formula & symmetry & system & theory & remark & net atomic charge of Rh from Bader analysis, defect charge state 0 [e] & net atomic charge of Rh from Bader analysis, defect charge state -1 [e] \\
\hline
In3AlAs4 & P-43m & Rh on Al's site, an ordered alloy & r²SCAN+rVV10 & this charge state isn't settled & -0.01 & 0.01 \\